Computed values

| crystal | case | functional | remark | initial-state Zn 1s binding-energy shift (relative to its element's mean in the defect-free film) [eV] | initial-state Zn 1s binding-energy shift (relative to the same atom without the defect) [eV] |
|---|---|---|---|---|---|
| low-density non-crystalline InGaZnO₄ (mass density 5.53 g/cm³) | Zn atom (bonded to 4 O; 2.44 Å from the defect) at interstitial H (charge +1; as a hydroxyl; nearest metals Zn at 2.4 Å, Zn at 2.5 Å, Zn at 2.7 Å, In at 3.1 Å and Ga at 3.4 Å) | r2SCAN | not checked against measurements; a learned potential made the glass; includes a lasting rearrangement of the glass; without the cell's charged background, about 0.2 eV higher per unit of positive charge; with the core hole its sign may differ | 0.08 | 0.09 |